DFT results

NiCu2 (Immm) by GGA-PBEsol → cell parameter a 2.492 Å, unit cell dimension b 3.540 Å, unit-cell edge length c 7.497 Å, volumetric mass density 9.327 g/cc, nearest-neighbor distance averaged over all atoms 2.485 Å, minimum atomic pair distance r_min 2.481 Å